DFT results

compound & case & method & remark & result \\
\hline
the aqueous cleavage of the In-Sb bond of InCl2(H2O)-SbH2 (a cluster model of InSb) by H3PO4 & 3 further explicit waters, etchant at 1 mol/L, a path on which the metal first binds the new group & PBE0-D3(BJ)/SMD//B3LYP-D4 & this method missed its lab check; the metal has fewer neighbors than in many solids, so may react far more easily than its film; the metal may hold too few waters; ωB97M-V's barriers on metals are below measured ones & maximum Gibbs energy rise from the reactants or any minimum to a later transition state at 25 °C 100.0 kJ/mol; per-bond log10 TST rate (rate in s⁻¹) for 1 M etchant at T = 25 °C -4.7 \\
the aqueous cleavage of the Ge-Si bond of GeH2(SiH3)-SiH3 (a cluster model of SiGe) by OH⁻ & 3 further explicit waters, etchant at 1 mol/L, direct path with no adduct & ωB97M-V/SMD//B3LYP-D4 & this method missed its lab check; ωB97M-V's barriers for Ge and SiGe are far above those from measured etch rates & maximum Gibbs energy rise from the reactants or any minimum to a later transition state at 25 °C 121.0 kJ/mol; per-bond log10 TST rate (rate in s⁻¹) for 1 M etchant at T = 25 °C -8.4; log k$_2$ (Eyring, per bond, k$_2$ in M⁻¹ s⁻¹, 25 °C, infinite dilution) -8.4 \\